DFT results

a-InGaZnO4 obtained at a quenching rate of 270 K ps⁻¹, O atom (bonded to 1 In, 1 Ga and 2 Zn; 2.78 Å from the defect) at an O vacancy holding two H (charge +2; as one H on metal and a hydroxyl; the missing O was bonded to 1 In, 1 Ga and 2 Zn; nearest metals Ga at 1.8 Å, Zn at 2.1 Å, In at 2.3 Å, Zn at 2.5 Å and Zn at 3.3 Å) by r2SCAN (remark: not checked against measurements; a learned potential made the glass; without the cell's charged background, about 0.2 eV higher per unit of positive charge; with the core hole its sign may differ) -> initial-state O 1s core-level binding energy shift relative to the O average in the defect-free film 0.27 eV, O 1s binding energy shift in the initial-state approximation, relative to the same atom without the defect -0.09 eV
OH-terminated amorphous SiO2 (4.1 OH nm⁻²), tricarbonyl(cycloheptatriene)molybdenum adsorbed on a full inhibitor layer of butylphosphonic acid (bound by BuPO3H2 + OH* → PC4H10O3* + H2O; 3.4 per nm²), A = 1.45 nm², P = 10 Pa by transition-state theory on optB88-vdW//r²SCAN+rVV10 (remark: not checked against measurements; one patch of a glass that a learned potential made; the slab has a lower form; with estimated vibrations) -> lg θeq for molecular adsorption at 250 °C, with no reactions considered -6.5